Simulation summary

formula & symmetry & system & functional & remark & result \\
\hline
gas-phase dissociative ionization e⁻ + TePhCl → TeCl + Ph⁺ + 2 e⁻ & - & - & r2SCAN-D4//ωB97X-D3(BJ) & not checked against measurements & 0 K thermochemical limit for the reaction 10.73 eV \\
8-formula-unit perovskite BaZrO₃ cell containing 1 Zn in place of Zr and 1 vacant O site & - & lowest arrangement found, stress-free, space group Cm, pseudocubic axes a ≤ b ≤ c & PBEsol & not checked against measurements & lattice constant a 4.161 Å; unit-cell edge length b 4.161 Å; c-axis length 4.174 Å; formula unit volume Vfu 72.27 Å3; average inter-octahedral bond angle at the shared anions 170.6 °; largest cell-angle deviation Δθ_max from 90° 0.1 ° \\
monoclinic HfO₂ & - & Ba replacing Hf next to H in an interstitial position, net spin 1 μB at charge 0 and 0 μB at charge -1, in a metastable form at charge -1 & HISS & one charge is never the lowest (negative U); such values missed their lab check & vertical transition energy for radiative electron capture, initial charge state 0 2.95 eV; vertical photoionization energy for electron emission from charge state -1 6.13 eV \\
β-Ga₂O₃ & C2/m & Ge replacing Ga next to Zn replacing Ga, charge 0, on the Ga site with 4 O at 1.84 to 1.87 Å, atom: Zn with 4 O at 1.90 to 1.97 Å, part of the defect & r2SCAN ΔSCF & such values missed their lab check, which had only other elements & Zn 2p core-level binding energy shift relative to substitutional Zn on the Ga site in charge state -1 0.53 eV; initial-state contribution to the Zn 2p core-level shift relative to substitutional Zn on the Ga site in charge state -1 0.86 eV; final-state relaxation contribution to the Zn 2p BE shift (reference: Zn on the Ga sublattice at charge -1) -0.33 eV \\
A-La₂O₃ & - & Ta in an interstitial position, in the lowest form on its migration path & r2SCAN & a rival form or path lies close; the supercell may bias an open shell's anisotropy; not checked against measurements & min eig(Pij), elastic dipole tensor, q = +2, EF − E_VBM = 0 (positive for expansion) 3.8 eV; intermediate principal value of the elastic dipole tensor (positive = expansive) for charge state +2, Fermi level at the VBM 3.8 eV; largest eigenvalue of the defect force-dipole tensor at charge +2, with the Fermi level at the valence band edge (positive when the defect expands the lattice) 18.1 eV \\
Gd-doped m-HfO₂ (P21/c), 12.5 cat% Gd, with 3.12% compensating O vacancies & - & clamped to the polar phase's (001) plane at -2% biaxial strain, in its own lowest orientation, one quasi-random Hf28Gd4O62 cell & r2SCAN+rVV10 & not checked against measurements & energy relative to the polar orthorhombic Pca2_1 film -2.4 meV per formula unit \\
ordered inverse spinel Zn₂SnO₄ & P4₁22 & Ti replacing Zn, on the 4a site with 6 O neighbours at a mean 2.13 Å & DD-RSH-CAM & - & closest titanium–oxygen distance, charge state +2 1.87 Å; distance of the Ti atom from the lattice site, charge +2 0.04 Å; closest titanium–oxygen distance, charge state +1 2.02 Å; distance of the Ti atom from the lattice site, charge +1 0.04 Å \\
pristine Cu(110) after an uptake of 16.7 Cl atoms nm⁻² & - & recoil ejection of Cl from the surface, kick along the outward normal to the Cl atom, which has 2 Cl-Cu bonds to the surface and lies 2.61 Å below the highest atom, 0.72 nm² cell at 0 K, one trajectory after a recoil of 5.866 eV & r2SCAN molecular dynamics & - & E⊥(Cl) at t = 77.76 fs 2.09 eV; E⊥(Cl) at t = 91.66 fs 1.71 eV; E⊥(Cl) at t = 110.13 fs 1.42 eV; E⊥(Cl) at t = 130.1 fs 1.23 eV; E⊥(Cl) at t = 147.74 fs 1.12 eV \\
bare Si0.5Ge0.5(100), with buckled dimers (p(2×2)) & - & O atom (bonded to H and C) of intact adsorbed HCOOH, coverage 0.82 per nm² & r2SCAN ΔSCF on r2SCAN+rVV10 geometries & one random arrangement of the alloy; less sure, as electrons probably drifted into a level that the hole pulls down & BE(O 1s) relative to E_vac of the surface prior to adsorption (single-line experimental calibration) 538.89 eV \\
vitreous SrTiO₃ & - & reaction Ti-O + HCl → Ti-Cl + H-O of one molecule with one Ti-O bond, at one 1.8 Å bond picked as typical, with the attacked Ti bonded to 4 O, and the leaving O to 1 Ti and 3 Sr at angles of 109°, 114° and 124° to the bond & r2SCAN+rVV10 & this method missed its lab check on reaction energies; a learned potential made the glass; other bonds change too; the search is unsure in glasses with a metal; the molecule falls apart with no barrier; the attacked bond doesn't fully break; includes a lasting rearrangement of the glass & energy change on reaction, starting from the free gas and the gas-free glass (negative when favoured) 0.20 eV \\
Hf_Si close to the HfO₂–Si(001) interface & - & 8.1 Å into the Si from interface 2, the lower (001) face of Si against HfO2, at a site bonded to 4 Si, Fermi level at the VBM of Si, against hcp Hf and Si & HSE06 & one site in one model; a hybrid's energy for a metal is a doubtful reference; not checked against measurements & E_f (q = 0) 2.49 eV \\
P substituting for Co at the coincidence interface of Si-terminated CoSi2(111) with N-terminated wurtzite AlN(000-1) & - & substituting on the most open Co site, one solute atom per 1.10 nm², matched at 9:13 surface cells, rotated by 13.9°, AlN strained by 0.7% and 0.7% & r2SCAN & not checked against measurements; an idealized interface, with no sites tried inside the AlN & bulk-to-segregation-site energy difference for the solute, substitutional in bulk CoSi₂ as reference (negative = exothermic segregation) -0.05 eV \\
product complex of the gas-phase protolysis Rh(EtCp)(CO)2 + HCl → RhCl(CO)2 + EtCpH & - & singlet; EtCpH: 1-ethylcyclopentadiene & ωB97M-V//ωB97X-D3(BJ) & not checked against measurements & enthalpy at 298 K with respect to the infinitely separated reactants -25.4 kJ/mol \\
SnSiSeTe monolayer of the SnS structure type whose top side carries Si and Te and whose bottom side carries Sn and Se & - & in a form with the polar displacement along the diagonal, on its own relaxed lattice & r2SCAN & not checked against measurements; the gap closes away from the polar form, so it's sensitive to the k-mesh & energy relative to the polar phase 42.52 meV per 4-atom cell \\
the reactant complex of the gas-phase protolysis Sc(MeCp)3 + CH3OH → Sc(CH3O)(MeCp)2 + MeCpH & - & singlet; MeCpH: 1-methylcyclopentadiene & r2SCAN-D4//ωB97X-D3(BJ) & not checked against measurements & enthalpy at 298 K with respect to the infinitely separated reactants -63.7 kJ/mol \\
cyclo[CH2CH2CH2CH2CHCH] adsorbed on Mo/Si-terminated tetragonal MoSi2(110) & - & - & optB88-vdW//rev-vdW-DF2 & the same calculation in rev-vdW-DF2 missed its lab check on binding energies & G_ads (harmonic), 10 Pa, 200 °C 0.06 eV; G_ads (harmonic), 10 Pa, 300 °C 0.35 eV; G_ads (harmonic), 10 Pa, 400 °C 0.63 eV \\